| crystal | space group | system | functional | remark | result |
|---|---|---|---|---|---|
| CuSn4 intermetallic | #68 | +2% axial strain in the [010] direction | HSE06 | doubtful | energy relative to the unstrained structure 3.078 meV per atom |
| Mg2Co3Ga intermetallic | #166 | +2% (0001) biaxial strain, out-of-plane dimension fixed | SevenNet-l3i5 (machine-learned potential) | - | energy relative to the unstrained structure 7.957 meV per atom; half-trace of the in-plane stress tensor (compression negative) 4.348 GPa |
| K3AlP2 | Ibam | +1.6% biaxial strain in the (001) plane | r2SCAN | - | energy relative to the unstrained structure 2.099 meV per atom; half-trace of the in-plane stress tensor (compression negative) 0.708 GPa |
| scheelite-type calcium tungstate | - | +3% axial strain in the [001] direction | r2SCAN | - | energy relative to the unstrained structure 3.836 meV per atom; applied uniaxial stress (σ > 0 for tension) 3.070 GPa |